Simulation summary

Within r²SCAN ΔSCF on r²SCAN+rVV10 geometries, a Fe atom (in FeHS; bonded to S, and to 2 O of the surface) of the adsorbed product of the step O-Fe(C5H5)* + H2S → O-Fe(SH)* + CpH (earlier: FeCp2 binds at O-H and loses Cp as CpH) on low-cristobalite SiO2 (101) facet terminated by single silanols at 4.9/nm² (θ = 0.61 nm⁻²) (remark: not checked against measurements; the product may have lower forms; less sure, as electrons probably drifted into a level that the hole pulls down; about the mean of a spin-split line; functionals disagree widely; less sure for a transition metal in a compound) is found to have a core-level Fe 2p3/2 binding-energy shift (relative to Fe bonded to 10 C in gaseous FeCp2) of 2.41 eV and a final-state (screening) part of the Fe 2p3/2 shift (relative to Fe bonded to 10 C in gaseous FeCp2) of 0.30 eV.